Calculated properties

Task: estimate the RPBE result for Cu_ML/Co(0001) (pseudomorphic) (remark: the added element's arrangement is assumed).
Answer: E_d − E_F (outermost-layer Cu atoms) -2.39 eV

Task: estimate the PBEsol result for a 6-atom W cluster on bare TiN(111), ending in Ti (lowest form found, unreacted with the surface) (remark: the same calculation in r2SCAN+rVV10 missed its lab check; a larger cell may hold a lower, longer shape; the slab's magnetism may be an artefact).
Answer: formation energy per metal atom (reference: bulk metal) 1.45 eV, mean adsorption energy per atom relative to free atoms (positive = exothermic) 7.69 eV, ΔE of fission into supported clusters of size 4 and 2 1.48 eV and ΔE of fission into supported clusters of size 3 and 3 1.87 eV

Task: estimate the ωB97M-V//ωB97X-D3(BJ) result for gaseous Ru(CO)3(tBu-dad) (name: tricarbonyl(1,4-di-tert-butyl-1,4-diazabutadiene)ruthenium) (remark: not checked against measurements).
Answer: VIE 6.19 eV, adiabatic ionisation energy 5.85 eV, VEA 0.70 eV, EA_adiab 1.24 eV and negative-ion vertical detachment energy 1.59 eV

Q: What does PBE0-D3(BJ)/SMD//B3LYP-D4 give for the aqueous cleavage of the Si-N bond of SiF3-NH2 (a cluster model of silicon nitride) by OH⁻ (3 further explicit waters, etchant at 1 mol/L, associative path) (remark: this method missed its lab check)?
A: The G_rel of the reactant complex (RC) at 25 °C, with the infinitely separated reactants set to zero is 32.0 kJ mol⁻¹, the Gibbs free energy of the first transition state (Si-O bond formation) relative to the separated reactants at 25 °C is 40.9 kJ mol⁻¹, the relative free energy ΔG of the adduct IM1 at 25 °C (separated reactants taken as zero) is 10.7 kJ mol⁻¹, the second-intermediate free energy referenced to the free reactants (adduct, 25 °C) is -60.8 kJ mol⁻¹, the Gibbs energy ΔG of transition state 3 (hydrogen transfer step) with respect to infinitely separated reactants at 25 °C is -30.1 kJ mol⁻¹ and the free energy of adduct intermediate IM3 with respect to the isolated reactants at 25 °C is -44.3 kJ mol⁻¹.

Q: What does r2SCAN give for Ti at the Σ7 (21-30)[0001] symmetric tilt grain boundary in hcp Ru (one solute atom per 0.61 nm²) (remark: not checked against measurements; the host has moments that may be an artifact)?
A: The free-surface segregation energy, ΔE_seg^FS, relative to substitutional solute in bulk Ru, with the solute where cleavage leaves it (negative = segregation favored) is -0.65 eV.

Q: What does ωB97M-V//ωB97X-D3(BJ) give for the gas-phase dissociation GeH2⁻ → GeH⁻ + H (remark: not checked against measurements)?
A: The dissociation energy at 0 K is 2.85 eV.

Task: estimate the DD-PBE0 result for amorphous gallium zinc oxide (Ga:Zn = 5:1 in atomic ratio) with interstitial hydrogen (mean over sites, Fermi level at the conduction band minimum, against ½H2) (remark: a learned potential made the glass; not checked against measurements).
Answer: formation energy in charge state +1 0.56 eV and formation energy in charge state -1 (hydride configurations only for charge -1) 0.03 eV

Task: estimate the r2SCAN ΔSCF result for an arsenic–fluorine defect pair (As_Si–F_O) in alpha-quartz SiO2 (charge -2, atom: F with 1 Si at 1.74 Å, part of the defect) (remark: such values missed their lab check, which had only other elements).
Answer: F 1s BE shift referenced to the fluorine-on-oxygen defect with charge +1 -7.70 eV, initial-state component of the F 1s XPS chemical shift, referenced to fluorine substituting for oxygen in the +1 charge state -7.14 eV and final-state contribution to the F 1s core-level shift relative to F on the O site in charge state +1 -0.56 eV

Q: What does transition-state theory on rev-vdW-DF2//r2SCAN+rVV10 give for the reaction [C2H2N3]* + HfCp(NMe2)3 → NMe2* + [C2H2N3]Hf(C5H5)(NMe2)2 (HfCp(NMe2)3 = (cyclopentadienyl)tris(dimethylamido)hafnium) at a full inhibitor layer of 1,2,4-triazole (bound by triazole + NH2* → C2H2N3* + NH3; 3.4 per nm²) on non-crystalline Si3N4 with 4.3 surface NH2 and 4.3 surface NH per square nanometer (1.16 nm² cell, gas at 10 Pa) (remark: not checked against measurements; from a constrained structure, not a true saddle; its edge-sharing tetrahedra may be unusually reactive; one patch of a glass that a learned potential made; the slab has a lower form; with estimated vibrations)?
A: The log10 of the rate constant from the adsorbed state in s⁻¹ at 250 °C is 1.0.

Task: estimate the r2SCAN on r2SCAN+rVV10 geometries result for intact adsorbed pyridine on adsorbate-free W(110) (coverage 0.88 per nm²).
Answer: Φ (with adsorbate) 4.25 eV

Task: estimate the r2SCAN+rVV10 result for a wurtzite AlN(0001) capacitor with shorted CoSi2(110) electrodes (8 cation planes thick, fluorite-type CoSi2 strained to fit the film, abrupt single-domain model) (remark: this method missed its lab check; includes any change in the interface's bonding).
Answer: Φ_n(P away from electrode) − Φ_n(P toward electrode) -1.16 eV, switching-induced shift of the electron injection barrier, extrapolated to a thick film (P away from minus toward the electrode) -1.11 eV and effective interfacial screening length -0.036 Å

Q: What does transition-state theory on RPBE//r2SCAN+rVV10 give for the reaction N-H* + AlBr3 → N-AlBr2* + HBr (first ligand exchange) on AlN(10-10) passivated with NH2 on Al and H on N, one on each top-layer atom (0.93 nm² cell) (remark: r2SCAN+rVV10 missed its lab check on barriers; the products lie above the transition state)?
A: The common logarithm of the rate constant in s⁻¹ for the adsorbed reactant to cross the barrier at 100 °C is 5.5, the common logarithm of the rate constant in s⁻¹ for the adsorbed reactant to cross the barrier at 200 °C is 6.9, the common logarithm of the rate constant in s⁻¹ for the adsorbed reactant to cross the barrier at 300 °C is 7.7 and the common logarithm of the rate constant in s⁻¹ for the adsorbed reactant to cross the barrier at 400 °C is 8.3.

Q: What does one-shot HSE06 on r2SCAN+rVV10 orbitals and geometries give for an unsupported (110) nanosheet comprising 7 cationic layers of m-ZrO2 (P21/c) (bare) (remark: not checked against measurements; the k-mesh can miss a band edge)?
A: The IP (surface with the higher vacuum level) is 6.48 eV, the surface ionization potential on the side where the vacuum level lies lower is 6.41 eV, the electron affinity (E_vac − E_C), higher-E_vac face is 1.51 eV, the electron affinity of the surface with the lower vacuum level is 1.45 eV and the computed bandgap (counting any surface states) is 5.0 eV.

Task: estimate the r2SCAN-D4/SMD//B3LYP-D4 result for the reaction SiF3(NHSiH3) + NH3 → SiH3(NH2) + SiF3(NH2) in aqueous solution (undissociated molecules at 1 mol/L in pure water, no explicit solvent) (remark: checked against only a few measurements).
Answer: reaction Gibbs energy Δ_rG at 25 °C 0.3 kJ mol⁻¹

Task: estimate the r2SCAN result for an O atom (bonded to 4 In; 3.76 Å from the defect) at an O vacancy holding two H (charge +2; as one H on metal and a hydroxyl; the missing O was bonded to 4 In; nearest metals In at 2.0 Å, In at 2.1 Å, In at 2.7 Å, In at 2.8 Å and In at 3.8 Å) in amorphous In2O3 (remark: not checked against measurements; a learned potential made the glass; without the cell's charged background, about 0.2 eV higher per unit of positive charge; with the core hole its sign may differ).
Answer: initial-state O 1s core-level shift (CLS) from the mean O binding energy in the defect-free film 0.07 eV and O 1s binding energy shift in the initial-state approximation, relative to the same atom without the defect 0.11 eV

Q: What does rev-vdW-DF2 give for scission of AlF2I* into AlF2* and I* on γ-TiAl(110) terminated by Al?
A: The Al-I separation at the saddle point for the dissociating bond is 3.09 Å, the magnitude of the TS imaginary frequency with the slab atoms held fixed is 28 1/cm, the transition-state net Bader charge of the adsorbate is -1.24 e and the E_ZPE(TS) − E_ZPE(IS) is -0.01 eV.